compound	case	functional	remark	most stable charge state for E_F at the valence band maximum of orthorhombic HfO₂ [e]	stable charge state with the Fermi level at the CBM of orthorhombic HfO₂ [e]
vacant O site near the interface of orthorhombic-phase HfO₂(100) on amorphous SiO₂	4.5 Å into orthorhombic HfO₂ from interface 1, site bonded to 3 Hf	HSE06 hybrid DFT	one site in one model; shallow levels aren't counted; a nearby site is lower; a lower state of another sort isn't counted	2	-2